First-principles data

AuAlTi<sub>2</sub>O<sub>6</sub> (space group Pmm2, No. 25) (at 10 gigapascals) was studied in MACE-MPA-0 (machine-learned potential), where its mean atomic volume equals 11 Å^3/atom.